DFT results

r2SCAN+U gives Ca<sub>3</sub>Co(SeO<sub>3</sub>)<sub>4</sub> (I4<sub>1</sub>/a, #88) a Co magnetic moment of 2.51 Bohr magnetons.
r2SCAN+U predicts that Na<sub>4</sub>CuO<sub>3</sub> (Cc, #9) has a Cu magnetic moment of 0.59 Bohr magnetons.